Calculated properties

r2SCAN+rVV10 run on SiSe2 (P21/c), self-trapped electron polaron finished: polaron self-trapping energy = 0.03 eV, energy level below the conduction band minimum = 0.84 eV, strain energy of the distorted lattice = 0.81 eV, hopping barrier = 0.03 eV
r2SCAN with HSE06 band edges run on Cd3(AsO4)2 (P21/c), Cd self-interstitial, in the growth that favours it most (remark: further charges may be stable) finished: formation energy at the VBM for charge state +2 = -4.74 eV, formation energy at the VBM for charge state +1 = -1.39 eV, formation energy at the VBM for charge state 0 = 2.08 eV
r2SCAN+rVV10 with HSE06 band edges run on Cs2Te3 (Cmc21), Te vacancy defect, site 8b at 0.25 0.33 0.85, in the growth that favours it most finished: defect formation energy with EF halfway between the VBM and CBM = 0.62 eV
r²SCAN run on YWN2 (Pnma) finished: nearest-neighbour W–N distance = 2.10 angstrom, nearest-neighbour Y–N distance = 2.32 angstrom
r²SCAN run on GdScS3(001) (Pnma), terminated by 2 S, with S beneath finished: change in distance of the outermost S atoms from the slab midplane on relaxation = -0.07 angstrom
HSE run on ordered Mg0.75Hg0.25Se(210) (P-43m), terminated by a half layer of Mg, with Se, Mg (out of MgHg) and Se beneath, from the bulk band edges finished: ionization energy = 6.99 eV
r²SCAN run on CaPdIn (Pnma), dilute Mn solute (remark: it replaces In) finished: dissolution enthalpy under solute-saturated conditions = 0.30 eV, ΔV on adding the solute = -4.1 Å³ per solute atom, μ_solute = 4.3 μB
r²SCAN run on In6WO12 (R-3) finished: formation energy per atom = -1.94 eV atom⁻¹
HSE run on VO3(001) (C2/m), O-terminated, with O beneath, from the bulk band edges finished: conduction band minimum below the vacuum level = 6.58 eV
r2SCAN+rVV10 with HSE06 band edges run on Li2In2SiSe6 (Cc), Mg-on-In substitution, site 4a at 0.02 0.4 0.31 finished: (0/−1) defect level above the top of the valence band = 0.62 eV, (0/−1) defect level below the bottom of the conduction band = 1.84 eV
r²SCAN run on La6Ni2Pd (Immm), neutral Ni vacancy defect, site 4g at 0 0.13 0, Ni-rich finished: energy of formation with atoms fixed at their unrelaxed positions = 1.09 eV, net magnetic moment change Δμ = 0.0 μB
r²SCAN run on Li3AlH6(01-12) (R-3), LiH2-terminated, with Li beneath, from the bulk band edges finished: ionization energy = 5.10 eV